Calculated properties

Crystal, Symmetry, System, Functional, Result, measured
MnRh, Pm-3m, -, PBEsol, density of states within about 0.4 eV of the Fermi level 0.785 states/eV per atom; spin polarisation near the Fermi level 70.13 %; largest spin moment on one atom 3.432 μB, "MnRh (tetragonal CuAu (L1_0) type, P4/mmm): ordered moment = 2.3 μB (for Mn, 77 K, neutron diffraction)"
Al4CoNb2, No. 8, alternating spin-up and spin-down (001) planes, PBEsol, density of states within about 0.4 eV of the Fermi level 0.603 states/eV per atom; largest spin moment on one atom 0.372 μB; energy relative to the ferromagnetic start -0.31 meV per Co atom, -
GaMnZr2Hf3Sb2, No. 38, "spin-polarized, FM", TPSS, density of states within about 0.4 eV of the Fermi level 0.595 states/eV per atom; spin polarisation near the Fermi level 9.30 %; largest spin moment on one atom 3.774 μB, -
Co5RuMoW, No. 5, -, r2SCAN+rVV10, density of states within about 0.4 eV of the Fermi level 0.832 states/eV per atom, -
CrPdSe4, No. 10, "spin-polarized, FM", mBEEF, density of states within about 0.4 eV of the Fermi level 0.374 states/eV per atom; spin polarisation near the Fermi level 23.05 %; largest spin moment on one atom 3.001 μB, -
In3FeZr2, No. 194, same cell size and shape as Zr2FeAl3, r2SCAN, density of states within about 0.4 eV of the Fermi level 0.725 states/eV per atom; spin polarisation near the Fermi level -5.22 %, -
Pd5MnCd4, No. 123, alternating spin-up and spin-down (110) planes, PBEsol, density of states within about 0.4 eV of the Fermi level 0.313 states/eV per atom; largest spin moment on one atom 3.845 μB, -
Co3U, No. 166, "biaxial ε_∥ = +1.5%, (0001) plane", PBEsol+SOC, density of states within about 0.4 eV of the Fermi level 1.754 states/eV per atom, -